Computed values

(11-20) RhPt surface [R-3m], 5.5 Å film
functional: CHGNet 0.3.0 (machine-learned potential)
surface energy: 1.58 J/m²

(001) cobalt surface [Fm-3m], 8.8 Å film
functional: PET-OMat-S (machine-learned potential)
surface energy: 2.61 J/m²
expt.: Co (Fm-3m): mean surface energy 2.282 J/m² (high temperature, near melting point)

(010) Ta2CSe surface [Imm2], 8.1 Å film
functional: PET-OMat-S (machine-learned potential)
surface energy: 1.72 J/m²

(010) Zn6SSe5 surface [Cm], 12.1 Å film
functional: PET-OMAD-S (machine-learned potential)
surface energy: 0.39 J/m²

(0001) C40 niobium disilicide surface, 6.6 Å film
functional: MACE-MPA-0 (machine-learned potential)
surface energy: 1.93 J/m²

(11-20) Ga2AlSb3 surface [P3m1], 8.8 Å film
functional: DFT-PBE
surface energy: 0.47 J/m²

(010) ordered Ge0.5Si0.5O2 surface [Cmmm], 9.2 Å film
functional: PET-OMat-S (machine-learned potential)
surface energy: 1.00 J/m²

(001) ordered NiGe0.5Si0.5 surface [P21], 13.7 Å film
functional: PET-OMat-S (machine-learned potential)
surface energy: 0.68 J/m²

SrB6 [Pm-3m], (311) surface, 3.8 Å film
functional: DFT (r2SCAN)
surface energy: 2.17 J/m²

Mn2FeNi [P4mm], (110) surface, 3.5 Å film
functional: PET-OMat-S (machine-learned potential)
surface energy: 2.43 J/m²

(100) CdZn2S2Se surface [I-4m2], 4.0 Å film
functional: DFT (LDA)
remark: doubtful: it includes the strain energy of another functional's geometry
surface energy: 0.47 J/m²

(11-20) CoNi2Si6 surface [P-3m1], 3.8 Å film
functional: MACE-MPA-0 (machine-learned potential)
surface energy: 1.39 J/m²

(0001) AgCu3O2 surface [R-3m], 9.4 Å film
functional: MACE-MPA-0 (machine-learned potential)
surface energy: 0.29 J/m²

VTaC2 [P4/mmm], (110) surface, 8.7 Å film
functional: DFT-PBE
surface energy: 1.37 J/m²

(110) tantalum arsenide surface [I41md], 7.3 Å film
functional: MACE-MPA-0+D3(BJ) (machine-learned potential)
surface energy: 2.41 J/m²

(001) cotunnite-type strontium hydride surface, 7.2 Å film
functional: optB88-vdW
remark: doubtful: it includes the strain energy of another functional's geometry
surface energy: 0.71 J/m²

(100) MoSi2-type FeAl2 surface, 8.9 Å film
functional: MEAM (force field)
surface energy: 1.52 J/m²

(11-20) YSeH surface [P-6m2], 7.6 Å film
functional: DFT-PBE
remark: doubtful: it includes the strain energy of another functional's geometry
surface energy: 0.99 J/m²

(11-20) PbSiGe2 surface [R3m], 6.2 Å film
functional: DFT-PBE
remark: doubtful: it includes the strain energy of another functional's geometry
surface energy: 0.50 J/m²

(100) manganese phosphide surface [Pnma], 7.7 Å film
functional: RPBE
remark: doubtful: it includes the strain energy of another functional's geometry
surface energy: 2.18 J/m²

(010) cotunnite-type lead fluoride surface, 3.9 Å film
functional: PET-OMAD-S (machine-learned potential)
surface energy: 0.22 J/m²

(110) RuAl2 surface [I4/mmm], 4.4 Å film
functional: PET-MAD-S 1.6 (machine-learned potential)
surface energy: 1.94 J/m²

InAl3N4 [P3m1], (11-20) surface, 4.8 Å film
functional: DFT-PBEsol
surface energy: 1.96 J/m²

SnSb [I-4m2], (100) surface, 6.1 Å film
functional: PET-OMat-S (machine-learned potential)
surface energy: 0.19 J/m²